cleavage of the Si–H bond in Si(SiH3)2(OH)-H (Si cluster model) by aqueous NH2O⁻, 3 further explicit waters, etchant at 1 mol/L, associative path | DLPNO-CCSD(T)/CBS//B3LYP-D4 plus ωB97M-V/SMD solvation (remark: this method missed its lab check) | Gibbs free energy of the reactant complex relative to the separated reactants at 25 °C -20.9 kJ/mol | ΔG at 25 °C from the separated reactants to the first transition state (Si–O bond formation with hydrogen transfer) 13.1 kJ/mol | Gibbs free energy of the intermediate (adduct) relative to the separated reactants at 25 °C -9.9 kJ/mol | ΔG(separated reactants → TS2) at 25 °C (2 H transfers with Si–H bond breaking) 45.0 kJ/mol | ΔG of the product complex vs. separated reactants (25 °C) -88.5 kJ/mol
Mo–O bond-breaking step in the wet etching of MoO3 (modeled by the MoO2(OH)-OMoO2OH cluster) by CH3COOH(aq), 3 further explicit waters, etchant at 1 mol/L, a path on which the metal first binds the new group | ωB97M-V/SMD//B3LYP-D4 (remark: this method missed its lab check; includes the metal's uptake of water; the metal may hold too few waters; forms with a further bridge, which can be much lower, were left out) | Gibbs free energy of the reactant complex relative to the separated reactants at 25 °C -3.3 kJ/mol | Gibbs free energy of TS2 (Mo–O bond formation) relative to the separated reactants at 25 °C 14.5 kJ/mol | ΔG(separated reactants → Int2) at 25 °C, with the bond still intact and a new ligand other than water on the metal -5.2 kJ/mol
cleavage of the Si–H bond in Si(SiH3)3-H (Si cluster model) by aqueous OH⁻, 1 further explicit water, etchant at 1 mol/L, associative path | ωB97M-V/SMD//B3LYP-D4 (remark: this method missed its lab check; with so few waters the separated reactants lie too high, so the etchant seems too reactive) | Gibbs free energy of the reactant complex relative to the separated reactants at 25 °C 28.1 kJ/mol | free energy of the Si–O bond-forming transition state TS1 relative to the isolated reactants at 25 °C 32.2 kJ/mol | Gibbs free energy of the intermediate (adduct) relative to the separated reactants at 25 °C 6.6 kJ/mol | G(TS2) − G(separated reactants) for the Si–H bond-breaking and H-transfer step at 25 °C 49.8 kJ/mol | ΔG of the product complex vs. separated reactants (25 °C) -59.5 kJ/mol
Al–As bond cleavage in Al(OH)2(H2O)-AsH2 (a cluster model of AlAs) by HF in aqueous solution, 3 further explicit waters, etchant at 1 mol/L, a path on which the metal first binds the new group | ωB97M-V/C-PCM//B3LYP-D4 (remark: this method missed its lab check; includes the metal's uptake of water; the metal may hold too few waters) | Gibbs free energy of the reactant complex relative to the separated reactants at 25 °C -20.1 kJ/mol | free energy of TS1 with respect to the isolated reactants at 25 °C (Al–F formation with 2 H transfers) 5.5 kJ/mol | ΔG of the first intermediate (bond unbroken, new non-aqua ligand on the metal) vs. separated reactants at 25 °C -55.9 kJ/mol | G_rel of the 2nd TS (2 H transfers, T = 25 °C, zero at isolated reactants) 1.4 kJ/mol | ΔG(separated reactants → Int2) at 25 °C, with the bond still intact and a new ligand other than water on the metal -57.7 kJ/mol | free energy of the third transition state (Al-As bond breaking) with respect to the isolated reactants at 25 °C -61.4 kJ/mol
acid hydrolysis of the Zr–N bond by aqueous H3O⁺ in the ZrF3-NHZr(OH)3 cluster model of an oxidized zirconium nitride surface, 3 further explicit waters, etchant at 1 mol/L, hydrolysis | PBE0-D3(BJ)/SMD//B3LYP-D4 (remark: this method missed its lab check; includes the metal's uptake of water; the metal may hold too few waters; forms with a further bridge, which can be much lower, were left out) | Gibbs free energy of the reactant complex relative to the separated reactants at 25 °C -159.1 kJ/mol | Gibbs energy of the transition state relative to the separated reactants (Zr-N breaking and H transfer, 25 °C) -98.8 kJ/mol
Zn-O bond cleavage in Zn(OH)(H2O)2-OIn(OH)2(H2O) (a cluster model for In, Ga, Zn or Sn oxides such as IGZO or ITO) by aqueous H3PO4, 3 further explicit waters, etchant at 1 mol/L, a path on which the metal first binds the new group | ωB97M-V/C-PCM//B3LYP-D4 (remark: this method missed its lab check; includes the metal's uptake of water; the metal may hold too few waters; forms with a further bridge, which can be much lower, were left out) | Gibbs free energy of the reactant complex relative to the separated reactants at 25 °C -76.9 kJ/mol | free energy of the Zn–O bond-forming transition state TS1 relative to the isolated reactants at 25 °C -71.6 kJ/mol | ΔG of the intermediate vs. separated reactants (bond intact, new ligand other than H2O on the metal, 25 °C) -94.5 kJ/mol | ΔG(separated reactants → TS2) for Zn–O bond cleavage with transfer of hydrogen at 25 °C -60.3 kJ/mol
Ti-N bond breaking at the oxidized surface of titanium nitride (modeled by the cluster TiF3-NH2) by an aqueous F⁻ etchant, 3 further explicit waters, etchant at 1 mol/L, a path on which the metal first binds the new group | ωB97M-V/C-PCM//B3LYP-D4 (remark: this method missed its lab check; includes the metal's uptake of water; the metal may hold too few waters) | Gibbs free energy of the reactant complex relative to the separated reactants at 25 °C -115.3 kJ/mol
F⁻ attack on a GaF2(H2O)-NHGa(OH)2(H2O) cluster representing GaN with Ga–N bond rupture in aqueous medium, 3 further explicit waters, etchant at 1 mol/L, a path on which the metal first binds the new group | r²SCAN-D4/SMD//B3LYP-D4 (remark: this method missed its lab check; includes the metal's uptake of water; the metal may hold too few waters; forms with a further bridge, which can be much lower, were left out) | Gibbs free energy of the reactant complex relative to the separated reactants at 25 °C -20.6 kJ/mol | free energy of the Ga–F bond-forming transition state TS1 relative to the isolated reactants at 25 °C -6.2 kJ/mol | ΔG of the intermediate vs. separated reactants (bond intact, new ligand other than H2O on the metal, 25 °C) -27.8 kJ/mol | free energy of the second transition state (Ga–N bond breaking) relative to the isolated reactants at 25 °C 31.3 kJ/mol | ΔG of the product complex vs. separated reactants (25 °C) -37.7 kJ/mol